Computed values

1. aqueous reaction HF + H7FO6Si5 (SMILES F[Si]12O[SiH2]O[SiH](O[SiH2]O1)O[SiH2]O2) → H8F2O6Si5 (SMILES O[SiH2]O[SiH]1O[SiH2]O[Si](F)(F)O[SiH2]O1), 1 M undissociated species in pure water, implicit solvent only: PBE0-D3(BJ)/SMD//B3LYP-D4 (remark: checked against only a few measurements; the continuum hydrates HF too weakly) G(products) − G(reactants) at 25 °C -8.2 kJ/mol
2. stibnite Sb2S3, Ti interstitial: r2SCAN+rVV10 (remark: the guest may have taken a host atom's site; this charge state isn't settled) nearest-neighbour Ti–S distance, charge state 0 2.29 Å, nearest-neighbour Ti–S distance, charge state -2 2.28 Å
3. amorphous In-Ga-Zn oxide (In:Ga:Zn = 10:1:1), O atom (bonded to 3 In and 1 Ga; 3.21 Å from the defect) at an O vacancy holding one H (charge +1; as H on metal; the missing O was bonded to 1 In, 1 Ga and 1 Zn; nearest metals Ga at 1.8 Å, Zn at 2.0 Å, In at 2.2 Å, In at 3.3 Å and In at 3.7 Å): r²SCAN (remark: not checked against measurements; a learned potential made the glass; the structure isn't a minimum in HSE06; without the cell's charged background, about 0.2 eV higher per unit of positive charge; with the core hole its sign may differ) initial-state ΔBE(O 1s) vs. the O mean in the defect-free film -0.07 eV, O 1s BE shift (initial state only, same atom, defective minus pristine) 0.05 eV
4. Al(C2H5)Cl* dissociating to Al(C2H5)* + Cl* on Al/Cu-terminated θ-CuAl2(101): harmonic transition-state theory on RPBE//rev-vdW-DF2 (remark: the surface itself rearranges) base-10 logarithm of the forward reaction rate constant in s⁻¹ at 200 °C 9.4, base-10 logarithm of the forward reaction rate constant in s⁻¹ at 300 °C 9.9, base-10 logarithm of the forward reaction rate constant in s⁻¹ at 400 °C 10.2, log10 of the site-normalized backward rate constant in s⁻¹ at unit coverages, 300 °C 9.2
5. monoclinic HfO2, In substituting for Hf neighboring Ta substituting for Hf, charge +1, spin 1/2, about C1 symmetry, nucleus: In with 7 O at 2.11 to 2.37 Å, part of the defect, 2.2 Å from the atom with the most spin: DD-PBE0 on HSE06 geometries CQ(¹¹⁵In) 108 MHz, net spin within the atom's Voronoi cell -0.004 electrons
6. hexagonal La2O3 in P-3m1, Ge on La's site next to Si on La's site, charge -1, spin 1/2, about C1 symmetry, nucleus: O with 1 Ge at 1.95 Å and 3 La at 2.40 to 2.43 Å, 1.95 Å from the atom with the most spin: r2SCAN on HSE06 geometries (remark: this charge is never the stable one; in a test radical the isotropic part was over 25% off the all-electron value) isotropic part of the ¹⁷O hyperfine tensor -9.39 MHz, axial component of the ¹⁷O hyperfine tensor, (A∥ − A_iso)/2 -8.06 MHz
7. SiHCl2 adsorbed on the Ni/Si-terminated (111) surface of NiSi precovered with Ni at 7.8 nm⁻², supercell area of 1.16 nm²: r2SCAN+rVV10//rev-vdW-DF2 (remark: the same calculation in rev-vdW-DF2 missed its lab check on clean surfaces; an adsorbed state may be short-lived) reaction energy to form it from the gases HCl, SiH4 and H2 -3.79 eV, coverage-induced change in adsorption energy from the clean surface (positive if weaker) -0.98 eV
8. RuCl4 + AlH(CH3)2 → RuHCl3 + Al(CH3)2Cl (gas-phase ligand exchange): collision theory for hard spheres 5 Å across (remark: not checked against measurements; no saddle was found, and the real rate may be far lower) log10 of the upper-bound bimolecular rate constant in cm³/(molecule·s) at 100 °C (high-pressure limit) -9.5, log10 of the upper-bound bimolecular rate constant in cm³/(molecule·s) at 200 °C (high-pressure limit) -9.4, log10 of the upper-bound bimolecular rate constant in cm³/(molecule·s) at 300 °C (high-pressure limit) -9.4, log10 of the upper-bound bimolecular rate constant in cm³/(molecule·s) at 400 °C (high-pressure limit) -9.4